Computed values

Calculations on InGaAl2O6 (R3) with PBEsol yield a GH of 108.9 GPa, a Hill Young's modulus EH of 277.7 GPa, a max. Γ phonon freq. (computed cell) of 689.8 1/cm, an excess enthalpy over a mechanical mixture of R3c GaAlO₃ and R3c InAlO₃ of 15.97 meV atom⁻¹, a polycrystalline Poisson's ratio ν (Hill average) of 0.275 and a polycrystalline longitudinal elastic wave velocity vl of 7.834 km/s.

With MACE-MPA-0 (machine-learned potential), we obtain for a neutral Zr vacancy in Ce2ZrS6 (P-3m1) (36-atom cell, from the pure elements) a formation enthalpy of 5.9 eV.

With LDA, we obtain for Al₂AsPO₈ (#82) a calculated widest gap in the density of states around EF of 4.613 eV and a calculated energy separation between the highest filled and lowest empty states of 4.613 eV.

With PET-MAD-S 1.6+D3(BJ) (machine-learned potential), we obtain for NbVO5 (Pmn21) (remark: without LO-TO splitting) a highest-frequency Γ mode without LO–TO splitting of 997 1/cm.

Calculations on GeSiO₄ (#14) with PBEsol yield a formation energy from the elements of -2.3 eV atom⁻¹.

Calculations on a sheet of MoSeTe (P63mc) (1 layer) with HSE06 yield a calculated min. direct gap of 1.930 eV.

With PBEsol, we obtain for a neutral missing N atom in Zr₄C₃N (#221) (32-atom cell) an average nearest-neighbor outward relaxation at the defect site of 0.090 Å and a largest displacement magnitude among host-lattice atoms of 0.090 Å.

Calculations on the (112̄0) B₃BiAsSb surface (#156) (3.7 Å film) with PBE yield a calculated band gap of 1.0 eV.

With PBE, we obtain for the (110) CsCl-type CsBr surface (12.0 Å film) (remark: doubtful: it includes the strain energy of another functional's geometry) an E_surf of 0.1 J m-2.

With PBE, we obtain for InBAsBi (R3m) a near-Fermi-level density of states (DOS, window half-width ≈ 0.2 eV) of 0.081 states/eV per atom.

With PBE+D3, we obtain for a 2D slab of Bi₂Sb₄Se₆Te₃ (#12) (1 layer) an IP of 5.4 eV.

Calculations on Cs₄Si₂AsP₃ (#8) with MACE-MPA-0 (machine-learned potential) yield a max. Γ phonon freq. (computed cell) of 428.3 1/cm and an excess enthalpy over a mechanical mixture of Ibam Cs₂SiP₂ and Ibam Cs₂SiAs₂ of 2.775 meV atom⁻¹.

Calculations on a neutral Nb-on-Ta antisite defect (3-fold site) in Ta₂NbN₃ (tantalum niobium nitride) (#26) (24-atom cell) with optB88-vdW yield a near-Fermi-level density of states (DOS, window half-width ≈ 0.4 eV) of 0.127 states/eV per atom.

With MACE-MPA-0 (machine-learned potential), we obtain for Sr₂Cu₃O₅ (strontium copper oxide) (#71) a V/N of 13 A^3/atom.

With PET-OMat-S (machine-learned potential), we obtain for IrCoNiCu intermetallic (#25) a bulk modulus B0 of 188 GPa.

With r2SCAN, we obtain for Y₂Pd₂Pb intermetallic (#127) a formation energy from the elements of -0.9 eV atom⁻¹.

With r2SCAN, we obtain for CaMg₉Co₂ intermetallic (#191) a near-Fermi-level density of states (DOS, window half-width ≈ 0.4 eV) of 0.686 states/eV per atom.

Calculations on the (110) surface of CoPd2Ni (Pmm2) (6.4 Å film) with r2SCAN (remark: doubtful: it includes the strain energy of another functional's geometry) yield an E_surf of 1.6 J m-2.

With PBEsol, we obtain for the (112̄0) face of LiCaGaAs₂ (lithium calcium gallium arsenide) (#156) (6.2 Å film) an E_surf of 0.7 J m-2.

Calculations on a sheet of Ga2TeSe (P63mc) (1 layer) with r2SCAN+D3(BJ) yield an electron band mass of 0.17 m_0.

With rSCAN, we obtain for substitutional Ba on the Cs site in tetragonal CsO₂ (1 in 8) (remark: doubtful: it includes the strain energy of another functional's geometry) an energy of substitution of -3.7 eV.

With PBE, we obtain for the (110) surface of purple plague (AuAl2) (Fm-3m) (6.4 Å film) an E_surf of 1.1 J m-2.

With LDA, we obtain for the (100) face of ZrO₂ (zirconium oxide) (#137) (3.6 Å film) an electron affinity (EA) of 2.8 eV. Experimentally, ZrO2 (phase not stated) has an electron affinity of 2.07 eV.

With PBEsol, we obtain for a (101̄0) thin film of ZnSe (zinc selenide) (about 10 Å thick, with Te for the outermost Se) an IP of 4.9 eV.